Computed values

PtPd2Al in I4/mcm | AM05 | DOS near E_F (about ±0.4 eV): 0.590 states/eV per atom